Simulation summary

* hexagonal GeMgTe₂ (No. 186): LDA ΔHf -0.32 eV atom⁻¹
* Sr2PI (P-3m1): PET-OMat-S (machine-learned potential) ΔHf -1.43 eV atom⁻¹
* La6Sb2AsTe3 (C2/m): PET-MAD-S 1.6 (machine-learned potential) ΔHf -1.78 eV atom⁻¹
* rhombohedral GaIn₄P₅ (No. 160): HSE06 (remark: doubtful: it includes the strain energy of another functional's geometry) ΔHf -0.35 eV atom⁻¹
* LaRhSn3 (I4mm): r²SCAN ΔHf -0.70 eV atom⁻¹
* trigonal C₂Hf₃P (No. 164): PBEsol ΔHf -1.11 eV atom⁻¹
* trigonal AgAlS₂ (No. 156): HSE06 (remark: doubtful: it includes the strain energy of another functional's geometry) ΔHf -0.81 eV atom⁻¹
* trigonal As₃Ga₂In₄Sb₃ (No. 156): HSE06 (remark: doubtful: it includes the strain energy of another functional's geometry) ΔHf -0.26 eV atom⁻¹
* monoclinic Ag₄GeS₅SeSi (No. 8): SevenNet-l3i5 (machine-learned potential) ΔHf -0.28 eV atom⁻¹
* Be2SeS (Imma): PET-OMAD-S+D3(BJ) (machine-learned potential) ΔHf -0.81 eV atom⁻¹
* orthorhombic Cr₃FeW₂ (No. 38): r2SCAN+rVV10 ΔHf 0.28 eV atom⁻¹
* tetragonal Mg₄O₅Zn (No. 87): PBEsol ΔHf -2.49 eV atom⁻¹